First-principles data

According to DFT (r2SCAN), Sc2Pt5Si3 [Cmc2_1] has a NN Pt–Si separation of 2.34 Å and a NN Sc–Pt separation of 2.83 Å. According to r²SCAN+rVV10, K2CuBr5 [I4mm] has a NN Cu–Br separation of 2.38 Å and a NN K–Br separation of 3.42 Å. According to DFT (r2SCAN), La2CoIr [Amm2] has a NN Co–Ir separation of 2.60 Å, a NN La–Ir separation of 2.99 Å and a NN La–Co separation of 3.01 Å. At the DFT (r2SCAN) level, BaIr4In2Sn4 [I-42m] shows a NN Ir–Sn separation of 2.58 Å, a NN Ir–In separation of 2.80 Å and a NN Ba–Sn separation of 3.44 Å. At the DFT (r2SCAN) level, ZrZnGe [Pnma] shows a NN Zn–Ge separation of 2.50 Å and a NN Zr–Ge separation of 2.82 Å. At the DFT (r2SCAN) level, Hf7As2P2 [Imm2] shows a NN Hf–P separation of 2.60 Å and a NN Hf–As separation of 2.70 Å. According to DFT (r2SCAN), Pt3CuAg2 [P-3m1] has a NN Pt–Cu separation of 2.62 Å, a closest Ag–Ag contact distance of 2.77 Å and a closest Pt–Pt contact distance of 2.77 Å. At the DFT (r2SCAN) level, Ti8Ge2Sb [C2/m] shows a NN Ti–Ge separation of 2.63 Å and a NN Ti–Sb separation of 2.77 Å.